According to G0W0 from r2SCAN, KTlCO3 (#164) has a theoretical G₀W₀ quasiparticle band gap of 4.14 eV.